DFT-r2SCAN predicts that an O atom (bonded to 3 In; 3.21 Å from the defect) at interstitial H (charge -1; as H on metal; nearest metals Zn at 1.7 Å, Zn at 1.9 Å, In at 2.2 Å, Ga at 2.7 Å and Ga at 3.1 Å) in non-crystalline InGaZnO$_{4}$ formed by cooling at 3 kelvin per picosecond (remark: not checked against measurements; a learned potential made the glass; usually not the lowest form at this charge; includes a lasting rearrangement of the glass; without the cell's charged background, about 0.2 eV higher per unit of positive charge; with the core hole its sign may differ) has an initial-state O 1s binding-energy shift (relative to its element's mean in the defect-free film) of -0.41 eV and an initial-state O 1s binding-energy shift (relative to the same atom without the defect) of 0.02 eV.